{"compound": "NiAl", "space_group": "Pm-3m", "system": "Mn on Ni's site", "method": "PBEsol on r2SCAN geometries", "remark": "not checked against measurements", "defect formation energy of dissolved Mn, chemical potentials fixed by bulk Mn and bulk Ni [eV]": 1.32}
{"compound": "normal-density SiO2 continuous random network generated by bond switching", "system": "one CH4 molecule, lowest-energy solute site in one amorphous cell, centred 3.34 Å from the nearest atom of the solute-free host, minimum solute–host separation r(H–O) = 2.93 Å", "method": "r2SCAN on r2SCAN+rVV10 geometries", "remark": "not checked against measurements; the glass is a bond-switching model", "E_sol (vs. free gas, < 0 if bound) [eV]": -0.10}
{"compound": "amorphous TaN with one added Rh atom", "system": "relaxed from the largest voids, site-averaged", "method": "RPBE on r2SCAN geometries", "remark": "not checked against measurements; a learned potential made the glass", "formation energy with μ_Rh = E(bulk Rh) [eV]": 0.50}
{"compound": "CuAl2", "space_group": "I4/mcm", "system": "In on Cu's site, rich limits set by the pure elements or spontaneous vacancies, ignoring other compounds", "method": "PBEsol on r2SCAN geometries", "remark": "not checked against measurements", "heat of solution of bulk indium at the Cu-rich limit [eV]": 1.90, "heat of solution of bulk indium at the Al-rich limit [eV]": 1.38}
{"compound": "Rh (rhodium metal)", "space_group": "Fm-3m, cubic", "system": "P_i, energetically preferred site, P with 6 neighboring Rh, referenced to P2 gas", "method": "r2SCAN", "remark": "not checked against measurements", "solution energy without ZPE correction [eV]": -0.24, "E_sol (with ZPE) [eV]": -0.18}
{"compound": "isolated Ca atom dissolved in sp²-bonded a-BN", "system": "in the 0 charge state, mean over the most stable site of each cell", "method": "HSE06 on r2SCAN geometries", "remark": "not checked against measurements; the glass is a bond-switching model; the guest binds to a flaw of the glass in some cells; the glass settled further in some cells; this method may prefer other sites", "solution energy referenced to the isolated Ca atom [eV]": -4.17}
{"compound": "TiN (titanium nitride)", "space_group": "Fm-3m, cubic", "system": "Cu_Ti, element-rich limits at μi = μi(pure element) or where a vacancy formation energy reaches zero, other compounds neglected", "method": "optB86b-vdW on r2SCAN geometries", "remark": "not checked against measurements", "heat of solution of bulk copper at the Ti-rich limit [eV]": 3.82, "heat of solution of bulk copper at the N-rich limit [eV]": 1.31}
{"compound": "W2C", "space_group": "P-31m", "system": "Co on W's site", "method": "r2SCAN", "remark": "not checked against measurements", "defect formation energy of dissolved Co, chemical potentials fixed by bulk Co and bulk W [eV]": 0.75}